Relaxed structures from a DFT study of C on an inner site of N in free-standing monolayer MoSi2N4

They can include metastable forms and reference structures, such as a clean host or a free molecule. Learned potentials proposed many of the starting structures, and made any amorphous part.

A slab (CMo36N143Si72, net moment 1 μB), relaxed in r2SCAN+rVV10:
252
Lattice="17.3378 0 0 -8.6689 15.015 0 0 0 23" pbc="T T F"
N 1.447 0.833 8.004
N 4.337 0.833 8.005
N 7.224 0.834 8.007
N 10.113 0.834 8.007
N 13.001 0.833 8.005
N 15.89 0.833 8.004
N 0 3.34 8.004
N 2.889 3.336 8.012
N 5.779 3.336 8.009
N 8.669 3.337 8.008
N 11.559 3.336 8.009
N 14.449 3.336 8.012
N -1.445 5.842 8.005
N 1.444 5.842 8.005
N 4.334 5.839 8.009
N 7.224 5.839 8.008
N 10.114 5.839 8.008
N 13.004 5.839 8.009
N -2.89 8.343 8.007
N 0 8.343 8.007
N 2.889 8.343 8.007
N 5.779 8.342 8.008
N 8.669 8.342 8.008
N 11.558 8.342 8.008
N -4.334 10.844 8.007
N -1.445 10.844 8.006
N 1.444 10.844 8.007
N 4.333 10.844 8.007
N 7.224 10.845 8.009
N 10.114 10.845 8.009
N -5.777 13.345 8.005
N -2.888 13.346 8.007
N 0 13.346 8.007
N 2.888 13.346 8.007
N 5.777 13.345 8.005
N 8.669 13.348 8.012
Si 0 1.669 8.499
Si 2.89 1.666 8.507
Si 5.778 1.667 8.503
Si 8.669 1.668 8.502
Si 11.559 1.667 8.503
Si 14.448 1.666 8.507
Si -1.443 4.172 8.507
Si 1.443 4.172 8.507
Si 4.332 4.17 8.505
Si 7.223 4.17 8.503
Si 10.114 4.17 8.503
Si 13.005 4.17 8.505
Si -2.889 6.674 8.502
Si 0 6.674 8.502
Si 2.888 6.674 8.502
Si 5.778 6.673 8.503
Si 8.669 6.673 8.502
Si 11.559 6.673 8.503
Si -4.334 9.176 8.502
Si -1.445 9.176 8.502
Si 1.444 9.176 8.502
Si 4.334 9.176 8.502
Si 7.224 9.177 8.503
Si 10.114 9.177 8.503
Si -5.779 11.68 8.502
Si -2.889 11.678 8.502
Si 0 11.678 8.502
Si 2.889 11.678 8.502
Si 5.778 11.68 8.502
Si 8.669 11.681 8.505
Si -7.222 14.182 8.507
Si -4.334 14.181 8.502
Si -1.445 14.181 8.502
Si 1.444 14.181 8.502
Si 4.334 14.181 8.502
Si 7.222 14.182 8.507
N 0 1.668 10.227
N 2.901 1.656 10.238
N 5.782 1.666 10.238
N 8.669 1.667 10.238
N 11.555 1.666 10.238
N 14.436 1.656 10.238
N -1.44 4.187 10.238
N 1.44 4.187 10.238
N 4.334 4.171 10.239
N 7.224 4.171 10.238
N 10.113 4.171 10.238
N 13.003 4.171 10.239
N -2.89 6.677 10.238
N 0 6.68 10.238
N 2.889 6.677 10.238
N 5.779 6.674 10.238
N 8.669 6.673 10.237
N 11.559 6.674 10.238
N -4.334 9.177 10.237
N -1.445 9.178 10.237
N 1.444 9.178 10.237
N 4.333 9.177 10.237
N 7.223 9.176 10.238
N 10.114 9.176 10.238
N -5.776 11.677 10.238
N -2.888 11.678 10.237
N 0 11.678 10.237
N 2.887 11.678 10.237
N 5.776 11.677 10.238
N 8.669 11.679 10.239
N -7.208 14.177 10.238
N -4.329 14.178 10.238
N -1.443 14.179 10.237
N 1.443 14.179 10.237
N 4.328 14.178 10.238
N 7.207 14.177 10.238
Mo 0 -0.001 11.475
Mo 8.669 -0.001 11.481
Mo -1.446 2.503 11.475
Mo 1.445 2.503 11.475
Mo 4.337 2.499 11.48
Mo 7.225 2.502 11.48
Mo 10.112 2.502 11.48
Mo 13.001 2.499 11.48
Mo -2.888 5.009 11.48
Mo 0 5.013 11.483
Mo 2.888 5.009 11.48
Mo 5.778 5.005 11.48
Mo 8.669 5.005 11.48
Mo 11.559 5.005 11.48
Mo -4.334 7.509 11.48
Mo -1.445 7.512 11.481
Mo 1.444 7.512 11.481
Mo 4.334 7.509 11.48
Mo 7.224 7.508 11.48
Mo 10.114 7.508 11.48
Mo -5.778 10.01 11.48
Mo -2.889 10.011 11.48
Mo 0 10.012 11.481
Mo 2.888 10.011 11.48
Mo 5.778 10.01 11.48
Mo 8.669 10.011 11.48
Mo -7.22 12.512 11.48
Mo -4.331 12.511 11.481
Mo -1.444 12.512 11.481
Mo 1.443 12.512 11.481
Mo 4.331 12.511 11.481
Mo 7.22 12.512 11.48
Mo -5.772 15.011 11.483
Mo -2.886 15.013 11.481
Mo 2.886 15.013 11.481
Mo 5.772 15.011 11.483
C 0 1.668 12.701
N 2.894 1.664 12.724
N 5.783 1.667 12.722
N 8.669 1.668 12.723
N 11.555 1.667 12.722
N 14.443 1.664 12.724
N -1.444 4.177 12.724
N 1.443 4.177 12.724
N 4.334 4.171 12.72
N 7.224 4.171 12.722
N 10.113 4.171 12.722
N 13.003 4.171 12.72
N -2.89 6.677 12.722
N 0 6.681 12.724
N 2.89 6.677 12.722
N 5.779 6.674 12.722
N 8.669 6.673 12.722
N 11.558 6.674 12.722
N -4.334 9.176 12.722
N -1.445 9.179 12.724
N 1.444 9.179 12.724
N 4.334 9.176 12.723
N 7.224 9.176 12.722
N 10.114 9.176 12.722
N -5.776 11.676 12.722
N -2.888 11.677 12.724
N 0 11.678 12.724
N 2.887 11.677 12.724
N 5.776 11.676 12.722
N 8.669 11.679 12.72
N -7.218 14.179 12.724
N -4.328 14.177 12.724
N -1.443 14.179 12.724
N 1.442 14.179 12.724
N 4.328 14.177 12.724
N 7.218 14.179 12.724
Si 0 1.668 14.493
Si 2.883 1.664 14.461
Si 5.778 1.667 14.458
Si 8.669 1.668 14.458
Si 11.56 1.667 14.458
Si 14.454 1.664 14.461
Si -1.439 4.168 14.461
Si 1.438 4.168 14.461
Si 4.33 4.169 14.456
Si 7.223 4.17 14.457
Si 10.115 4.17 14.457
Si 13.007 4.169 14.456
Si -2.888 6.673 14.458
Si 0 6.673 14.46
Si 2.888 6.673 14.458
Si 5.778 6.673 14.457
Si 8.669 6.673 14.457
Si 11.559 6.673 14.457
Si -4.334 9.176 14.458
Si -1.445 9.176 14.46
Si 1.444 9.176 14.46
Si 4.334 9.176 14.458
Si 7.224 9.177 14.457
Si 10.113 9.177 14.457
Si -5.779 11.68 14.458
Si -2.89 11.679 14.46
Si 0 11.679 14.46
Si 2.889 11.679 14.46
Si 5.779 11.68 14.458
Si 8.669 11.683 14.456
Si -7.224 14.188 14.461
Si -4.335 14.181 14.46
Si -1.445 14.181 14.46
Si 1.445 14.181 14.46
Si 4.334 14.181 14.461
Si 7.223 14.188 14.461
N 1.458 0.827 14.996
N 4.338 0.833 14.953
N 7.225 0.834 14.953
N 10.113 0.834 14.953
N 13 0.833 14.953
N 15.88 0.827 14.996
N 2.889 3.336 14.951
N 5.779 3.337 14.951
N 8.669 3.337 14.952
N 11.559 3.337 14.951
N 14.448 3.336 14.952
N 0 3.352 14.996
N -1.446 5.842 14.953
N 1.445 5.843 14.953
N 4.334 5.839 14.95
N 7.224 5.839 14.952
N 10.114 5.839 14.951
N 13.003 5.839 14.95
N -2.89 8.342 14.953
N 0 8.344 14.954
N 2.89 8.343 14.953
N 5.779 8.342 14.951
N 8.669 8.342 14.951
N 11.558 8.342 14.951
N -4.334 10.844 14.953
N -1.445 10.844 14.954
N 1.444 10.844 14.954
N 4.334 10.844 14.953
N 7.224 10.845 14.95
N 10.113 10.845 14.95
N -5.777 13.344 14.953
N -2.888 13.346 14.954
N 0 13.346 14.955
N 2.888 13.346 14.955
N 5.776 13.344 14.953
N 8.669 13.348 14.951

A slab (CMo36N143Si72, net moment 1 μB), relaxed in HSE06:
252
Lattice="17.2989 0 0 -8.6494 14.9813 0 0 0 23" pbc="T T F"
N 1.444 0.831 8.016
N 4.327 0.831 8.017
N 7.208 0.832 8.019
N 10.09 0.832 8.019
N 12.972 0.831 8.017
N 15.855 0.831 8.016
N 0 3.332 8.017
N 2.882 3.329 8.024
N 5.766 3.329 8.021
N 8.649 3.329 8.02
N 11.533 3.329 8.021
N 14.417 3.329 8.024
N -1.442 5.829 8.017
N 1.441 5.829 8.017
N 4.324 5.826 8.021
N 7.207 5.826 8.019
N 10.091 5.826 8.019
N 12.974 5.826 8.021
N -2.883 8.324 8.019
N 0 8.324 8.019
N 2.883 8.324 8.019
N 5.766 8.323 8.019
N 8.649 8.323 8.019
N 11.533 8.323 8.019
N -4.324 10.82 8.019
N -1.441 10.82 8.018
N 1.441 10.82 8.018
N 4.324 10.82 8.019
N 7.208 10.821 8.021
N 10.091 10.82 8.02
N -5.764 13.316 8.017
N -2.882 13.316 8.019
N 0 13.316 8.018
N 2.882 13.316 8.019
N 5.764 13.316 8.017
N 8.649 13.318 8.024
Si 0 1.665 8.512
Si 2.884 1.662 8.52
Si 5.766 1.663 8.516
Si 8.649 1.664 8.516
Si 11.533 1.663 8.516
Si 14.415 1.662 8.52
Si -1.44 4.163 8.52
Si 1.44 4.163 8.52
Si 4.323 4.161 8.518
Si 7.207 4.161 8.516
Si 10.091 4.161 8.516
Si 12.976 4.16 8.518
Si -2.882 6.659 8.516
Si 0 6.659 8.515
Si 2.882 6.659 8.516
Si 5.765 6.658 8.516
Si 8.649 6.658 8.515
Si 11.533 6.658 8.516
Si -4.325 9.155 8.515
Si -1.442 9.156 8.515
Si 1.441 9.156 8.515
Si 4.324 9.156 8.515
Si 7.208 9.156 8.516
Si 10.091 9.156 8.516
Si -5.766 11.653 8.515
Si -2.883 11.652 8.515
Si 0 11.652 8.515
Si 2.883 11.652 8.515
Si 5.765 11.653 8.516
Si 8.649 11.654 8.518
Si -7.206 14.15 8.52
Si -4.324 14.149 8.515
Si -1.441 14.149 8.515
Si 1.441 14.149 8.515
Si 4.324 14.149 8.516
Si 7.205 14.15 8.521
N 0 1.664 10.241
N 0 11.652 10.25
N 2.896 1.652 10.252
N 5.77 1.662 10.251
N 8.649 1.664 10.251
N 11.529 1.663 10.252
N 14.403 1.651 10.252
N -1.437 4.179 10.252
N 1.436 4.179 10.252
N 4.325 4.162 10.253
N 7.208 4.161 10.251
N 10.09 4.161 10.251
N 12.974 4.161 10.253
N -2.883 6.662 10.251
N 0 6.665 10.252
N 2.883 6.662 10.251
N 5.766 6.659 10.251
N 8.649 6.658 10.25
N 11.532 6.659 10.251
N -4.324 9.156 10.25
N -1.441 9.158 10.25
N 1.441 9.158 10.25
N 4.324 9.156 10.25
N 7.207 9.155 10.25
N 10.091 9.155 10.25
N -5.763 11.65 10.251
N -2.881 11.651 10.25
N 2.881 11.651 10.25
N 5.763 11.65 10.251
N 8.649 11.652 10.252
N -7.19 14.145 10.252
N -4.319 14.146 10.252
N -1.439 14.147 10.25
N 1.439 14.148 10.25
N 4.318 14.146 10.252
N 7.19 14.145 10.252
Mo 8.649 -0.001 11.48
Mo -1.443 2.497 11.474
Mo 1.443 2.498 11.474
Mo 4.328 2.493 11.48
Mo 7.209 2.496 11.48
Mo 10.09 2.496 11.48
Mo 12.971 2.493 11.48
Mo -2.882 4.998 11.48
Mo 0 5.003 11.482
Mo 2.882 4.998 11.48
Mo 5.765 4.993 11.48
Mo 8.649 4.994 11.48
Mo 11.533 4.993 11.48
Mo -4.325 7.492 11.479
Mo -1.442 7.495 11.48
Mo 1.441 7.495 11.48
Mo 4.325 7.492 11.48
Mo 7.208 7.491 11.479
Mo 10.091 7.491 11.479
Mo -5.765 9.987 11.479
Mo -2.882 9.988 11.48
Mo 0 9.989 11.48
Mo 2.882 9.988 11.48
Mo 5.765 9.987 11.48
Mo 8.649 9.988 11.479
Mo -7.203 12.483 11.479
Mo -4.321 12.482 11.48
Mo -1.44 12.484 11.48
Mo 1.44 12.484 11.481
Mo 4.32 12.482 11.481
Mo 7.203 12.484 11.48
Mo -8.649 14.979 11.474
Mo -5.758 14.977 11.482
Mo -2.879 14.979 11.48
Mo 2.879 14.979 11.481
Mo 5.758 14.977 11.483
C 0.001 1.664 12.688
N 2.888 1.66 12.71
N 5.77 1.663 12.708
N 8.649 1.664 12.709
N 11.529 1.663 12.709
N 14.411 1.66 12.711
N -1.44 4.168 12.71
N 1.44 4.168 12.71
N 4.324 4.161 12.706
N 7.208 4.161 12.708
N 10.09 4.161 12.709
N 12.974 4.161 12.707
N -2.884 6.663 12.708
N 0 6.666 12.71
N 2.883 6.663 12.708
N 5.766 6.659 12.708
N 8.649 6.658 12.708
N 11.532 6.659 12.708
N -4.324 9.156 12.709
N -1.442 9.158 12.71
N 1.441 9.158 12.71
N 4.324 9.156 12.709
N 7.208 9.155 12.708
N 10.091 9.155 12.708
N -5.763 11.65 12.708
N 5.763 11.65 12.708
N -2.881 11.651 12.71
N 0 11.652 12.711
N 2.88 11.651 12.711
N 8.649 11.652 12.706
N -7.201 14.147 12.71
N -4.318 14.145 12.71
N -1.439 14.147 12.71
N 1.439 14.147 12.711
N 4.318 14.145 12.711
N 7.201 14.147 12.71
Si 2.877 1.661 14.447
Si 5.765 1.664 14.444
Si 8.65 1.664 14.445
Si 11.534 1.664 14.445
Si 14.422 1.66 14.447
Si -1.436 4.158 14.447
Si 1.435 4.158 14.447
Si 4.321 4.159 14.442
Si 7.207 4.161 14.444
Si 10.092 4.161 14.444
Si 12.978 4.159 14.442
Si -2.882 6.658 14.444
Si 0 6.658 14.447
Si 2.882 6.658 14.444
Si 5.765 6.658 14.444
Si 8.649 6.658 14.444
Si 11.533 6.658 14.444
Si -4.325 9.155 14.444
Si -1.442 9.155 14.446
Si 1.441 9.155 14.446
Si 4.324 9.156 14.445
Si 7.208 9.156 14.443
Si 10.091 9.156 14.443
Si -5.766 11.653 14.444
Si -2.883 11.652 14.446
Si 0 11.652 14.447
Si 2.883 11.652 14.446
Si 5.766 11.654 14.444
Si 8.649 11.657 14.442
Si -4.325 14.149 14.447
Si -1.441 14.149 14.446
Si 1.441 14.149 14.446
Si 4.325 14.149 14.447
Si -7.207 14.156 14.447
Si 7.207 14.157 14.447
Si 0 1.664 14.482
N 4.328 0.831 14.94
N 7.209 0.832 14.941
N 10.09 0.832 14.941
N 12.971 0.832 14.941
N 2.882 3.329 14.938
N 5.766 3.329 14.938
N 8.649 3.329 14.94
N 11.533 3.329 14.938
N 14.416 3.328 14.939
N -1.443 5.829 14.94
N 1.442 5.829 14.94
N 4.324 5.826 14.938
N 7.208 5.826 14.939
N 10.091 5.826 14.939
N 12.974 5.825 14.938
N -2.884 8.324 14.94
N 0 8.325 14.942
N 2.883 8.324 14.94
N 5.766 8.323 14.939
N 8.649 8.323 14.939
N 11.532 8.323 14.939
N -4.324 10.819 14.94
N -1.441 10.82 14.942
N 1.441 10.82 14.942
N 4.324 10.82 14.941
N 7.208 10.82 14.938
N 10.091 10.82 14.938
N -5.764 13.314 14.94
N -2.882 13.316 14.942
N 0 13.316 14.942
N 2.882 13.316 14.942
N 5.764 13.315 14.941
N 8.649 13.318 14.939
N 1.455 0.825 14.984
N 15.844 0.825 14.984
N 0 3.344 14.984

A slab (CMo36N143Si72, charge -1), relaxed in r2SCAN+rVV10:
252
Lattice="17.3378 0 0 -8.6689 15.015 0 0 0 23" pbc="T T F"
N 1.447 0.833 7.994
N 4.337 0.833 7.995
N 7.225 0.834 7.999
N 10.113 0.834 7.999
N 13 0.833 7.995
N 15.89 0.833 7.994
N 0 3.34 7.994
N 2.889 3.337 8.002
N 5.779 3.336 8
N 8.669 3.337 8
N 11.558 3.336 8
N 14.448 3.337 8.002
N -1.445 5.842 7.995
N 1.445 5.843 7.995
N 4.334 5.839 8
N 7.224 5.839 8
N 10.114 5.839 8
N 13.003 5.839 8
N -2.89 8.343 7.999
N 0 8.344 7.999
N 2.889 8.343 7.999
N 5.779 8.342 8
N 8.669 8.342 8
N 11.558 8.342 8
N -4.334 10.844 7.999
N -1.445 10.845 7.999
N 1.444 10.844 7.999
N 4.333 10.844 7.999
N 7.224 10.845 8
N 10.114 10.844 8
N -5.777 13.345 7.995
N -2.888 13.346 7.999
N 0 13.346 7.999
N 2.888 13.346 7.999
N 5.776 13.345 7.995
N 8.669 13.347 8.002
Si 0 1.668 8.498
Si 2.889 1.666 8.506
Si 5.778 1.667 8.502
Si 8.669 1.668 8.502
Si 11.559 1.667 8.502
Si 14.448 1.666 8.506
Si -1.443 4.172 8.506
Si 1.443 4.172 8.506
Si 4.332 4.17 8.504
Si 7.223 4.17 8.502
Si 10.114 4.17 8.502
Si 13.005 4.17 8.504
Si -2.888 6.673 8.501
Si 0 6.674 8.501
Si 2.888 6.673 8.501
Si 5.778 6.673 8.502
Si 8.669 6.673 8.502
Si 11.559 6.673 8.502
Si -4.334 9.176 8.502
Si -1.445 9.176 8.501
Si 1.444 9.176 8.501
Si 4.333 9.176 8.501
Si 7.223 9.177 8.502
Si 10.114 9.177 8.502
Si -5.779 11.68 8.501
Si -2.89 11.679 8.501
Si 0 11.678 8.501
Si 2.889 11.679 8.501
Si 5.778 11.68 8.502
Si 8.669 11.681 8.504
Si -7.222 14.182 8.506
Si -4.335 14.181 8.501
Si -1.445 14.181 8.501
Si 1.445 14.181 8.501
Si 4.334 14.181 8.502
Si 7.222 14.182 8.506
N 0 1.668 10.221
N 2.9 1.657 10.232
N 5.781 1.667 10.233
N 8.669 1.668 10.234
N 11.556 1.667 10.233
N 14.437 1.657 10.232
N -1.44 4.186 10.232
N 1.44 4.186 10.232
N 4.334 4.171 10.234
N 7.224 4.171 10.234
N 10.113 4.171 10.234
N 13.003 4.171 10.234
N -2.89 6.676 10.233
N 0 6.678 10.233
N 2.889 6.676 10.233
N 5.779 6.674 10.234
N 8.669 6.673 10.233
N 11.559 6.674 10.234
N -4.334 9.176 10.233
N -1.445 9.178 10.233
N 1.444 9.178 10.233
N 4.333 9.177 10.233
N 7.223 9.176 10.233
N 10.114 9.176 10.233
N -5.777 11.677 10.233
N -2.888 11.678 10.233
N 0 11.678 10.233
N 2.888 11.678 10.233
N 5.776 11.677 10.233
N 8.669 11.678 10.234
N -7.209 14.177 10.232
N -4.33 14.178 10.233
N -1.444 14.18 10.233
N 1.443 14.18 10.234
N 4.33 14.179 10.233
N 7.208 14.177 10.232
Mo 0 0 11.472
Mo 5.781 -0.001 11.479
Mo 8.669 -0.001 11.479
Mo 11.556 -0.001 11.479
Mo -1.445 2.503 11.472
Mo 1.445 2.503 11.472
Mo 4.335 2.5 11.478
Mo 7.224 2.502 11.478
Mo 10.113 2.502 11.478
Mo 13.002 2.5 11.478
Mo -2.888 5.007 11.478
Mo 0 5.01 11.481
Mo 2.888 5.007 11.478
Mo 5.778 5.005 11.478
Mo 8.669 5.005 11.478
Mo 11.559 5.005 11.478
Mo -4.334 7.508 11.478
Mo -1.445 7.51 11.479
Mo 1.444 7.51 11.479
Mo 4.333 7.508 11.478
Mo 7.224 7.508 11.478
Mo 10.114 7.508 11.478
Mo -5.779 10.011 11.478
Mo -2.889 10.011 11.479
Mo 0 10.011 11.479
Mo 2.889 10.011 11.479
Mo 5.778 10.011 11.478
Mo 8.669 10.011 11.478
Mo -7.222 12.513 11.478
Mo -4.333 12.512 11.479
Mo -1.444 12.512 11.479
Mo 1.444 12.512 11.479
Mo 4.332 12.512 11.479
Mo 7.221 12.513 11.478
Mo -5.775 15.013 11.481
Mo 5.775 15.013 11.481
C 0 1.668 12.708
N 2.892 1.665 12.728
N 5.782 1.667 12.723
N 8.669 1.668 12.723
N 11.556 1.667 12.724
N 14.445 1.665 12.728
N -1.444 4.175 12.728
N 1.443 4.175 12.727
N 4.334 4.171 12.721
N 7.224 4.171 12.722
N 10.113 4.171 12.722
N 13.003 4.171 12.721
N -2.89 6.676 12.723
N 0 6.679 12.725
N 2.89 6.676 12.723
N 5.779 6.674 12.722
N 8.669 6.673 12.722
N 11.558 6.674 12.722
N -4.334 9.176 12.723
N -1.445 9.178 12.724
N 1.444 9.178 12.724
N 4.334 9.176 12.723
N 7.224 9.176 12.722
N 10.114 9.176 12.722
N -5.777 11.677 12.723
N -2.888 11.678 12.724
N 0 11.678 12.724
N 2.888 11.678 12.724
N 5.777 11.677 12.723
N 8.669 11.678 12.721
N -7.22 14.18 12.727
N -4.33 14.178 12.725
N -1.444 14.18 12.724
N 1.443 14.18 12.724
N 4.329 14.178 12.725
N 7.219 14.18 12.727
Si 0 1.668 14.492
Si 2.882 1.664 14.459
Si 5.777 1.667 14.455
Si 8.669 1.668 14.456
Si 11.56 1.667 14.456
Si 14.455 1.664 14.46
Si -1.438 4.167 14.459
Si 1.437 4.167 14.459
Si 4.329 4.168 14.453
Si 7.222 4.17 14.454
Si 10.115 4.17 14.454
Si 13.008 4.168 14.453
Si -2.888 6.673 14.455
Si 0 6.673 14.458
Si 2.887 6.673 14.455
Si 5.777 6.673 14.454
Si 8.669 6.673 14.454
Si 11.56 6.673 14.454
Si -4.334 9.176 14.455
Si -1.445 9.176 14.457
Si 1.444 9.176 14.457
Si 4.334 9.176 14.455
Si 7.224 9.178 14.454
Si 10.114 9.178 14.454
Si -5.779 11.681 14.455
Si -2.89 11.679 14.457
Si 0 11.679 14.457
Si 2.889 11.679 14.457
Si 5.779 11.681 14.455
Si 8.669 11.684 14.453
Si -7.224 14.19 14.459
Si -4.335 14.181 14.458
Si -1.445 14.181 14.457
Si 1.445 14.181 14.457
Si 4.335 14.181 14.458
Si 7.223 14.189 14.459
N 1.459 0.826 15.006
N 4.338 0.833 14.959
N 7.225 0.834 14.958
N 10.112 0.834 14.958
N 12.999 0.833 14.96
N 15.878 0.826 15.006
N 2.889 3.337 14.958
N 5.779 3.337 14.955
N 8.669 3.337 14.956
N 11.559 3.337 14.956
N 14.448 3.336 14.958
N 0 3.353 15.006
N -1.446 5.843 14.959
N 1.446 5.843 14.959
N 4.334 5.839 14.955
N 7.224 5.839 14.956
N 10.113 5.839 14.956
N 13.003 5.839 14.955
N -2.89 8.343 14.957
N 0 8.344 14.959
N 2.89 8.343 14.957
N 5.779 8.342 14.956
N 8.669 8.342 14.955
N 11.558 8.342 14.956
N -4.334 10.844 14.957
N -1.445 10.845 14.958
N 1.444 10.845 14.959
N 4.333 10.844 14.957
N 7.224 10.845 14.955
N 10.113 10.845 14.955
N -5.777 13.344 14.959
N -2.888 13.346 14.959
N 0 13.346 14.959
N 2.887 13.346 14.959
N 5.776 13.344 14.959
N 8.669 13.347 14.957
